GeSi2As3 (space group No. 12)
functional: r2SCAN+rVV10
hull distance: 0.0 meV/atom
cohesive energy of the solid: 3.91 eV atom⁻¹
crystal density: 4.22 g/cm^3